Calculated properties

| Formula | Symmetry | Case | Method | Remark | Result |
|---|---|---|---|---|---|
| wurtzite CdSe | - | Rh(Cd) | DD-RSH-CAM | - | nearest-neighbour distance d_NN of Rh (neighbour: Se), charge +1 2.44 angstrom; displacement of Rh from the lattice site in charge state +1 0.02 angstrom; nearest-neighbour distance d_NN of Rh (neighbour: Se), charge 0 2.54 angstrom; displacement of Rh from the lattice site in charge state 0 0.02 angstrom |
| gaseous TiH(NHMe)3 | - | name: hydridotris(methylamido)titanium | G0W0@ωB97X-D3(BJ)//ωB97X-D3(BJ) | not checked against measurements | binding energy of occupied level 7, counted from the highest, with levels of like energy grouped 14.4 eV; binding energy of occupied level 8, counted from the highest, with levels of like energy grouped 14.7 eV; binding energy of occupied level 9, counted from the highest, with levels of like energy grouped 15.8 eV; binding energy of occupied level 10, counted from the highest, with levels of like energy grouped 16.1 eV; binding energy of occupied level 11, counted from the highest, with levels of like energy grouped 21.3 eV; binding energy of occupied level 12, counted from the highest, with levels of like energy grouped 26.5 eV |
| Ga_Al point defect close to the interface of amorphous Al2O3 on amorphous In3GaZn2O8 | - | 0.5 Å into the amorphous Al2O3 from interface 1, at a site bonded to 4 O, Fermi level at the VBM of amorphous In3GaZn2O8, against α-Ga and fcc Al | HISS | one site in one model; a hybrid's energy for a metal is a doubtful reference; not checked against measurements | formation energy, charge state 0 3.19 eV |
| YF3(010) with one added YF3 unit | - | reaction Y* + 3 F* + SiCl4(g) → YF2Cl(g) + SiFCl3(g) at the added Y atom (originally bonded to 6 F), 1.66 nm² cell | r2SCAN+rVV10 | this method missed its lab check on which materials etch | net reaction energy per atom removed 2.95 eV |
| the first intermediate in the aqueous cleavage of the Si-Si bond of SiHF2-SiH3 (a cluster model of silicon) by water (helped by NH3) | - | 3 further explicit waters, etchant at 1 mol/L, associative path; at this point: adduct | B3LYP-D4/C-PCM | - | d(Si–Si) for the bond to the leaving group 2.360 angstrom; Si–O distance to the incoming group 1.697 angstrom; bond angle between the newly attached and departing groups 121 deg |
| Ir(111) with no preadsorbed species | - | band of the W-Cl stretch of Cl bonded to W (one mode per cell) at the reacting site after the step WCl5 → WCl4* + Cl*, 1.0 nm² cell | r2SCAN+rVV10 | the product may have lower forms | mean length of the bonds involved in the stretch 2.284 angstrom; Cartesian IFC between the bonded atoms in the bond direction 12.9 eV/Å² |
| ligand exchange [Hf(OH)6]²⁻ + C4H6O5 → [Hf(C4H3O5)(OH)3]²⁻ + 3 H2O in water | - | ligand, in any protonation state: L-malate | ωB97M-V/SMD//B3LYP-D4 with no outer waters | not checked against measurements, and ωB97M-V/SMD's mean absolute error on binding constants is 9.3 log units | log K at 25 °C 24.3; standard Gibbs energy of reaction (Δ_rG°) at 25 °C -138.5 kJ/mol |
| bixbyite In2O3 | Ia-3 | N on O's site next to a vacancy of In, charge +1, spin 1/2, on the In site with 6 O at a mean 2.19 Å, about C1 symmetry, nucleus: In with 5 O at 2.08 to 2.22 Å, 3.43 Å from the atom with the most spin | PBEsol on HSE06 geometries | this charge is never the stable one; the isotropic part lacks core polarization | isotropic hyperfine coupling constant a_iso for ¹¹⁵In 68.3 MHz; axial hyperfine parameter b for indium-115 (with A∥ = a + 2b) 1.76 MHz |
| a 4-atom Pd cluster on monolayer 1T-HfS2 | - | lowest form found, unreacted with the surface | HSE06+D3(BJ)//r2SCAN+rVV10 | the same calculation in r2SCAN+rVV10 missed its lab check | energy released per atom when isolated adatoms aggregate into the cluster (positive if exothermic) -0.28 eV; per-atom atomisation energy of the adsorbed cluster into gas-phase atoms, leaving the clean slab 3.00 eV |
| second transition state in the aqueous oxidation of the Si-H bond of SiH(SiH3)2-H (a cluster model of silicon) by H2O2 | - | 6 further explicit waters, etchant at 1 mol/L, multistep oxidation; at this point: H-O forms, Si-H breaks, O-O breaks and H transfer | ωB97M-V/SMD//B3LYP-D4 | - | WBI of the Si–H bond to the leaving group 0.69; IAO atomic charge at the Si centre 0.48 e; leaving H atom charge (IAO) -0.12 e |
| baddeleyite (ZrO2) | - | nearest-neighbor V(O)–Nb(Zr) pair, charge -2, spin 1/2, on the O site with 4 Zr at a mean 2.21 Å, about C1 symmetry, nucleus: Nb with 6 O at 2.07 to 2.36 Å, part of the defect and with the most spin | DD-PBE0 on HSE06 geometries | not checked against measurements | nuclear quadrupole coupling constant for niobium-93 -19.2 MHz |
| aqueous-phase reaction of HF and H3O⁺ with the Si cluster model SiH2F-SiH3 that breaks the Si–Si bond | - | 3 further explicit waters, etchant at 1 mol/L, its parts already together, associative path | ωB97M-V/C-PCM//B3LYP-D4 | this method missed its lab check; in ωB97M-V/SMD it lies below a neighboring minimum, so is no barrier from that side | Gibbs free energy of the first transition state (Si-F bond formation and H transfer) relative to the separated reactants at 25 °C 58.6 kJ/mol |
| Pd 5-mer on Si(111) with a complete CH3 termination of one CH3 on every top Si atom | - | - | r2SCAN+rVV10 | this method missed its lab check; reactions weren't searched for, so a lower one may exist | energy of the configuration with broken surface bonds relative to the lowest-energy intact one -0.76 eV |
| MoOCl4* → MoCl4* + O* on the Mo/Si-terminated (110) surface of tetragonal MoSi2 | - | - | rev-vdW-DF2 | this method missed its lab check; it probably has a faster way to split | activation barrier relative to the adsorbed reactant 0.72 eV; E_TS relative to the gas-phase reactant -4.24 eV |
| cuprite Cu2O | - | Ti(Cu) | r2SCAN with HSE06 band edges | this method missed its lab check on levels | zero-phonon energy for hole capture at a centre of charge 0 1.16 eV; structural relaxation energy after a defect of charge 0 captures a hole 0.53 eV; classical barrier ΔE_b for non-radiative hole capture in the 0 charge state 0.19 eV |
| HfO2(-111) (monoclinic, hydroxylated, 2.3 terminal OH + 2.3 bridging OH + 2.3 H2O per nm²) | - | surface Hf atom (bonded to 6 O, and to O of the adsorbate; 1.9 Å below the adsorbate-free surface's top heavy atom) beside intact adsorbed RuO4, coverage 0.76 per nm² | r2SCAN+rVV10 | a bond of the surface opens | shortest Hf–O bond 2.04 angstrom; largest bonded Hf–O distance 2.29 angstrom; r(Hf_surf–O_ads) 2.19 angstrom |